Calculations on the band of the skeletal bend at CH bonded to two C and Hf (mixed with the bend of CH bonded to two C and Hf; skeletal bend at Hf bonded to 11 C and O; the higher in wavenumber of 2 such; 4 modes per cell) at the reacting site after the step O-H* + HfCp2Me2 → O-Hf(C5H5)2Me* + CH4 on alpha-cristobalite SiO2 (101) surface carrying 4.9 × 10¹⁴ single silanols/cm² (slab model with a cell area of 1.6 nm²) with rev-vdW-DF2 (remark: such values missed their lab check in r2SCAN+rVV10; the product may have lower forms) yield an intensity-weighted mean harmonic frequency of 833 cm^-1.

With rev-vdW-DF2, we obtain for the band of the antisymmetric Si-N stretch of N bonded to Hf and two Si (one mode per cell) at the reacting site before the step N-HfCl(NH2)2* + NH3 → N-Hf(NH2)3* + HCl (earlier: HfCl4 binds at N-H and loses Cl as HCl, then NH3 replaces the grafted group's Cl with NH2, releasing HCl (twice)) on β-Si3N4(0001) with 6.0 NH2/nm² and 6.0 NH/nm² (slab model with a cell area of 1.5 nm²) (remark: such values missed their lab check in r2SCAN+rVV10) a wave number (harmonic) of 1050 cm^-1.

With PBEsol at r2SCAN's lattice, we obtain for a Va_Si-C_Si pair in zincblende SiC (3C polytype, charge -1, Cs symmetry, local vibrational mode: the 3rd highest of 3, mostly of atoms other than the defect's C, in a phonon gap) (remark: its lab check passed, but had no case like this) a wave number within the harmonic approximation of 681 cm^-1.

With rev-vdW-DF2, we obtain for the band of the In-O stretch of OH bonded to In and Zn (mixed with the Al-O stretch of O bonded to Al, Ga and In; Ga-O stretch of O bonded to Al, Ga and In; 2 modes per cell) at the reacting site after the step O-H* + O-AlMe2* → (O)2AlMe* + CH4 (earlier: AlMe3 monomer binds at O-H and loses Me as CH4) on amorphous InGaZnO4 with a surface OH density of 6.9 nm⁻² (slab model with a cell area of 1.2 nm²) (remark: such values missed their lab check in r2SCAN+rVV10; one small patch, and a learned potential made the glass; the product may have lower forms) an intensity-weighted mean harmonic frequency of 458 cm^-1.

Calculations on a Va_O-C_O pair in o-HfO2 (space group Pca21, #29) (charge +2, at a 3-fold site of O, C1 symmetry, local vibrational mode: the only one, an asymmetric O-C-Hf stretch) with PBEsol at r2SCAN's lattice (remark: its lab check passed, but had no case like this) yield a wave number within the harmonic approximation of 922 cm^-1.

With GGA-PBEsol, we obtain for the band of the symmetric C-H stretch of CH3 bonded to C (2 modes per cell) at the reacting site after the step ZnEt2 → ZnEt* + Et* on Ru(0001) with no preadsorbed species (slab model with a cell area of 1.0 nm²) (remark: such values missed their lab check in r2SCAN+rVV10; the product may have lower forms) an intensity-weighted mean harmonic frequency of 2921 cm^-1.

With r2SCAN+rVV10, we obtain for a loss peak (mostly the umbrella of CH3 bonded to O) in the infrared difference spectrum (after less before, reacting groups only, field normal to the surface, 20 cm-1 line width) of the step OMe* → O* + CH3* (earlier: OMe is adsorbed alone) on Mo(110) with no preadsorbed species (slab model with a cell area of 1.1 nm²) (remark: such values missed their lab check in r2SCAN+rVV10; the product may have lower forms) a wave number (harmonic) of 1442 cm^-1.